crystal	symmetry	theory	volume per atom [A^3/atom]
Nb$_2$CN	R-3m, rhombohedral	PBEsol	11